Computed values

We ran r2SCAN+rVV10 on TiRh2Ge2 in I4/mmm, no. 139 (+3% (001) biaxial strain, out-of-plane dimension fixed) and found that its density of states within about 0.2 eV of the Fermi level is 0.651 states/eV per atom. We ran MS1 on Ti2PdAl3 in R-3m, no. 166 (with the lattice vectors of Zr2PdAl3) and found that its density of states within about 0.2 eV of the Fermi level is 0.504 states/eV per atom, its spin polarisation near the Fermi level is -11.99 % and its largest spin moment on one atom is 0.944 μB.